DFT results

| Formula | Space group | Method | Average volume per atom [Å^3/atom] |
|---|---|---|---|
| CaN2Zn2 | #164 | rVV10 | 12.8 |